We ran ωB97M-V//ωB97X-D3(BJ) on the gas-phase dissociation InCpMe2⁺ → InCpMe⁺ + CH3 (remark: not checked against measurements) and found that its dissociation energy at 0 K is 0.90 eV.

We ran PBEsol ΔSCF on r²SCAN+rVV10 geometries on an Al atom (bonded to 2 C and Cl, and to O of the surface) of intact adsorbed AlMe2Cl on OH-covered 4H-SiC (0001) face (one OH per topmost silicon atom) (surface concentration Γ = 1.02 nm⁻²) (remark: its lab check passed, but had no case like this; an idealized termination; its calibration, in a metal, may not carry over) and found that its core-level Al 2p3/2 binding energy (from the vacuum level of the adsorbate-free surface, calibrated to one measured line) is 77.99 eV.

When the gas-phase ion-pair formation e⁻ + Fe(CO)4(NH3) → Fe(CO)3(NH3)⁻ + CO⁺ + e⁻ is calculated with r²SCAN-D4//ωB97X-D3(BJ) (remark: not checked against measurements; the double hybrid and the other functionals disagree), the thermochemical threshold energy at 0 K is 14.30 eV.

We ran r²SCAN+rVV10 with spin–orbit coupling on Ag substitutional at the S site of freestanding single-layer 2H-MoS₂ (remark: such values missed their lab check) and found that its transition level above valence band (+1/0) is 0.59 eV, its transition level below conduction band (+1/0) is 1.14 eV, its transition level relative to the vacuum level (+1/0) is -5.54 eV, its transition level above valence band (0/-1) is 1.55 eV, its transition level below conduction band (0/-1) is 0.18 eV and its transition level relative to the vacuum level (0/-1) is -4.58 eV.

When zinc- and hafnium-codoped wurtzite AlN, with 8.33% and 8.33% of cation sites occupied, respectively ((0001) film, biaxial strain ε = 0%, one quasi-random cation arrangement in an Al₄₀Zn₄Hf₄N₄₈ cell) is calculated with PBEsol (remark: not checked against measurements), the longitudinal sound speed along c at open circuit is 8.72 km/s.

When the reaction Si2* → 2 Si* on Si-terminated C54-TiSi2(111) is calculated with harmonic transition-state theory on r²SCAN+rVV10//rev-vdW-DF2 (remark: the same calculation in rev-vdW-DF2 missed its lab check on barriers; the surface itself rearranges; the saddle has no imaginary mode on a rigid slab), the log10 of the backward rate constant in s⁻¹ (300 °C, per site at unit coverages) is 10.8.

When a free-standing 0.4 nm thick (110) film of CoAl (Pm-3m) (2 atomic layers, 300 K, current along [001]) is calculated with r²SCAN on rescaled PBEsol geometries (remark: not checked against measurements; functionals differ widely on its moments), the ballistic conductance per width (Fermi level shifted by -0.2 eV) is 8.18 G₀/nm, the ballistic conductance per width (Fermi level shifted by -0.1 eV) is 8.02 G₀/nm, the ballistic conductance per width (Fermi level shifted by +0.1 eV) is 7.80 G₀/nm and the ballistic conductance per width (Fermi level shifted by +0.2 eV) is 7.30 G₀/nm.

We ran RPBE on O impurity at the Σ9 (221)[11̄0] symmetric tilt grain boundary in face-centered cubic Cu (one solute per 0.77 nm² of boundary area) (remark: only its sign in r2SCAN was checked against measurements) and found that its Rice-Wang change in the work of separation per solute atom (negative if embrittling) (solute left where the cleavage finds it) is -1.01 eV.

When the reactant complex of the gas-phase oxidative addition Rh(acac)(CO) + CH3CH2I → Rh(C2H5)(acac)I(CO) (singlet; acac: acetylacetonate) is calculated with r²SCAN-D4//ωB97X-D3(BJ) (remark: not checked against measurements), the enthalpy at 298 K relative to the separated reactants is -121.9 kJ/mol.

We ran HSE06+rVV10 on r²SCAN+rVV10 geometries on one tin atom on a free-standing graphene sheet with a single carbon vacancy (remark: the same calculation in r2SCAN+rVV10 missed its lab check) and found that its binding energy (at its deepest site, against the free atom, positive if bound) is 4.82 eV, its energy relative to the free atom (at the transition state for passing through) is -0.69 eV, its energy relative to an adatom on the pristine sheet (at its deepest site) is -4.36 eV and its energy relative to an adatom on the pristine sheet (at the transition state for passing through) is -0.23 eV.

We ran r²SCAN+rVV10 on H₂ on Ir(111) with one fcc-hollow O per four surface Ir atoms in a (2×2) arrangement (coverage 0.98 per nm², reacted: split into 2 × H (on Ir), 1 H-H bond opened) and found that its net Bader charge on the adsorbate's original atoms is -0.13 e and its work function change on adsorption is -0.01 eV.

When B-doped wurtzite AlN with B on 16.7% of cation sites (biaxially strained (-2%) (0001) film, single Al₄₀B₈N₄₈ SQS, coherent polarization reversal through the layered hexagonal phase) is calculated with HSE06 on r²SCAN+rVV10 geometries, the calculated band gap (at the transition state) is 4.50 eV.

When a Ga atom (bonded to 5 O at 1.89 to 2.24 Å) in amorphous In-Ga oxide (In:Ga = 3:1) (defect-free, quenched sample 2) is calculated with r2SCAN (remark: such values missed their lab check; a learned potential made the glass), the quadrupole coupling C_Q of ⁷¹Ga is -14.5 MHz and the field-gradient asymmetry η is 0.13.

We ran ωB97M-V//ωB97X-D3(BJ) on dissociative electron attachment to gas-phase RuO₃F yielding RuO₂F⁻ + O (remark: not checked against measurements; unsure, as CCSD(T) disagrees) and found that its thermochemical threshold energy at 0 K is -0.35 eV.

We ran r²SCAN + transition-state theory with r²SCAN vibrations on Hf vacancy in Hf2Si (I4/mcm) (remark: this method missed its lab check on diffusion in compounds) and found that its log10 of the defect's own diffusion coefficient in cm²/s at 300 °C (along c) is -19.1.

We ran PBEsol on the band of the rock of CH3 bonded to Si (mixed with the antisymmetric Si-C stretch of CH3 bonded to Si; the 3rd highest in wavenumber of 3 such; 3 modes per cell) at the reacting site after the step Si-H* + SiMe3(NMe2) → Si-SiMe3* + HNMe2 on Si0.5Ge0.5(100)-(2×1), with one H on each dimer atom (1.2 nm² cell) (remark: one random arrangement of the alloy; the product may have lower forms) and found that its harmonic wavenumber (intensity-weighted mean) is 670 cm-1.